Computed values

Q: What does HSE give for wurtzite-structure AlN with an overall cation-site Y fraction of 8.33% and the dopants filling adjacent cation layers along c in turn (stress-free, Al44Y4N48 cell, single domain) (remark: not checked against measurements)?
A: The e33 is 1.57 C/m², the e31 is -0.57 C/m², the e15 is -0.40 C/m² and the e31,f is -1.13 C/m².

Task: estimate the r²SCAN result for polar orthorhombic (Pca21) ZrO2 with Dy on 12.5% of the cation sites and compensating vacancies on 3.12% of the O sites (stress-free, one quasi-random Zr28Dy4O62 cell, single domain, axis 1 the long one and 3 along the polarization as counted from fluorite) (remark: not checked against measurements; a more distorted form of the stress-free polar phase is lower).
Answer: e33 -0.90 C/m², e31 -0.63 C/m², e32 -1.21 C/m², e15 -0.02 C/m² and e24 0.78 C/m²